First-principles data

H6Si2Zn (No. 14) by revM06 => computed energy band gap 4.71 eV
CdAl4P4Se (R3m) by SCAN => computed energy band gap 1.83 eV
F2O6P2Zr (No. 164) by rev-vdW-DF2 => computed energy band gap 4.19 eV
AgGaS2 (silver gallium sulfide) (No. 156) by HSE06 => computed energy band gap 1.83 eV [experimental value: AgGaS2 (I-42d): band gap 2.75 eV (298 K)]
AgF4Sb (No. 123) by PBEsol => computed energy band gap 1.69 eV
Bi2CuInO2S2 (No. 115), constrained to the LiCuBi2O2S2 lattice by HSE06+D3(BJ) => computed energy band gap 0.00 eV
BIn3N2P2 (No. 156), (0001) in-plane biaxial strain of -3.6%, no out-of-plane cell relaxation by HSE06 => computed energy band gap 0.00 eV
Na3TaF8 (C2/c), +1% biaxial strain in the (100) plane by HSE06 => computed energy band gap 7.11 eV
InAl3P3Sb (Pmm2) by GW (G₀W₀@PBE) => computed energy band gap 1.50 eV
CsCl-type RuV, uniaxial ε_[111] = +2.4%, ε⊥ = 0 by mBEEF => computed energy band gap 0.00 eV [experimental value: unstrained RuV (CsCl type, Pm-3m): band gap 0 eV (a metal, no gap)]
CoNiV2As4 (cobalt nickel vanadium arsenide) (No. 164), constrained to the CoNiV2P4 lattice by vdW-DF3-opt2 => computed energy band gap 0.00 eV
LiHg2TlTe4 (lithium mercury thallium telluride) (No. 1) by HSE06 => computed energy band gap 0.54 eV
Ba3Ti2O7 (barium titanium oxide) (No. 44), (010) biaxial strain, ε = -1% by LDA => computed energy band gap 1.95 eV
Fe6Ga2N (iron gallium nitride) (No. 123), (001) biaxial strain, ε = +0.8% by PBEsol+DMFT => computed energy band gap 0.00 eV
Ga2Se3 (Pnma) by PBE0-1/3 => computed energy band gap 3.40 eV [experimental value: Ga2Se3 (phase not stated): band gap 1.9 eV]
Cu2Ga2SeTe3 (No. 42) by HSE06 => computed energy band gap 0.56 eV